Computed values

We ran PBEsol on a neutral interstitial N atom (Nᵢ) in SrMg₁₁Ni (P1̄) (26-atom simulation cell, with respect to the elemental phases) and found that its energy of formation is -1.18 eV. We ran rev-vdW-DF2 on a neutral Ge antisite on the Pd site (Ge_Pd) in La₂PdGe₂ (C2/m) (30-atom simulation cell, with respect to the elemental phases) (remark: doubtful: it includes the strain energy of another functional's geometry) and found that its energy of formation is 0.70 eV. When a neutral Al antisite on the Ti site (Al_Ti) in TiCrAl₆ (P4/mmm) (32-atom simulation cell, with respect to the elemental phases) is calculated with HSE06 (remark: doubtful: it includes the strain energy of another functional's geometry), the energy of formation is 2.85 eV. We ran LDA on a neutral Zn vacancy (V_Zn) in ordered Mg₂.₅Zn₀.₅Ag (Pbam) (32-atom simulation cell, with respect to the elemental phases) (remark: doubtful: it includes the strain energy of another functional's geometry) and found that its energy of formation is 0.26 eV. When a neutral As vacancy (V_As) (site 3 of 4) in In₃Ga₃As₄Sb₂ (Pm) (24-atom simulation cell, with respect to the elemental phases) is calculated with LDA, the energy of formation is 1.99 eV. We ran N12 on a neutral S vacancy (5-fold site) in Sn2Ge3S2Se3 (Cm) (50-atom cell, from the pure elements) (remark: doubtful: it includes the strain energy of another functional's geometry) and found that its energy of formation is 1.46 eV. We ran HSE06 on a neutral In vacancy (next to 3 As and 3 Sb) in In5As2Sb3 (C2/m) (30-atom cell, from the pure elements) (remark: doubtful: it includes the strain energy of another functional's geometry) and found that its energy of formation is 0.13 eV. We ran PET-MAD-S 1.6 (machine-learned potential) on a neutral Ag vacancy (V_Ag) in WPd₂Ag (P4/mmm) (32-atom simulation cell, with respect to the elemental phases) and found that its energy of formation is 1.17 eV.